Computed values

At the HSE06 level, hexagonal Ti4GaO2S (space group P-6m2) shows an energy of formation of -1.65 eV per atom.

At the r2SCAN level, trigonal Ti4W5 (space group P-3m1) shows an energy of formation of 0.04 eV per atom.